Task: estimate the PBEsol result for GeSi2C3 (Cm) (-1% biaxial strain in the (001) plane) (remark: doubtful: the gap is so narrow that the bands may be crossed or inverted).
Answer: calculated bandgap 0.11 eV

Q: What does rVV10 give for ZrSnSe2Te2 (P2/m)?
A: The formation energy from the elements is -0.61 eV/atom.

Task: estimate the LDA result for HfRuI<sub>6</sub> (P-31m, trigonal) (-1.5% equibiaxial strain in (0001)).
Answer: frequency of the lowest Γ-point optical mode (negative values denote imaginary frequencies) -49.61 1/cm

Q: What does PET-MAD-S 1.6+D3(BJ) (machine-learned potential) give for CdZnGeSe<sub>4</sub> (I-4, tetragonal) (uniaxially strained by +2.4% along [100])?
A: The strain energy is 1.616 meV atom⁻¹ and the σ (uniaxial, tension positive) is 0.833 GPa.

Task: estimate the PET-OMat-S (machine-learned potential) result for BaCrNiAs<sub>2</sub> (I-4m2, tetragonal) (+2.4% equibiaxial strain in (100)) (remark: without LO-TO splitting).
Answer: highest-frequency Γ mode without LO–TO splitting 270 1/cm

Q: What does r2SCAN give for Y3RhZn2 (P4/mmm)?
A: The cell volume per atom is 21.7 Å^3/atom.

Q: What does LDA give for FeAl<sub>2</sub> (Fddd, orthorhombic)?
A: The calculated bandgap is 0.16 eV.

Q: What does GAM give for AgMnO<sub>2</sub> (P2/c, monoclinic)?
A: The net magnetization is 0.00 μB/atom.

Task: estimate the HSE06 result for CaMg4Ge3 (P4/mmm).
Answer: calculated bandgap 0.00 eV

Q: What does HISS give for L21 Co<sub>2</sub>MnGa (uniaxially strained by +4.5% along [111]) (remark: doubtful)?
A: The frequency of the lowest Γ-point optical mode (negative values denote imaginary frequencies) is 137.9 1/cm.

Task: estimate the r2SCAN result for AuCd<sub>2</sub>GaO<sub>4</sub> (I-42m, tetragonal).
Answer: formation energy from the elements -1.10 eV/atom

Task: estimate the r2SCAN result for Sr<sub>2</sub>Pd<sub>2</sub>Ag (Immm, orthorhombic) (+0.75% shear deformation between [010] and [100]).
Answer: average nearest-neighbor distance 2.908 Å, shortest Ag nearest-neighbour distance 2.776 Å and distance from silver to the furthest atom in its first coordination sphere 2.787 Å

Q: What does rVV10 give for Ge2RuNbO6 (R3)?
A: The formation energy from the elements is -1.74 eV/atom.

Task: estimate the r²SCAN+SOC result for Zr<sub>2</sub>AgCd (P4/mmm, tetragonal) (constrained to the Zr<sub>2</sub>AgZn lattice).
Answer: calculated bandgap 0.00 eV

Q: What does HSE12s give for Li<sub>2</sub>CaOS (P4/mmm, tetragonal)?
A: The calculated E<sub>g</sub>^dir is 4.379 eV.

Q: What does r²SCAN+SOC give for La<sub>2</sub>Zr<sub>2</sub>BiPb (Imma, orthorhombic)?
A: The DOS within ~0.4 eV of E<sub>F</sub> is 1.004 states/eV per atom.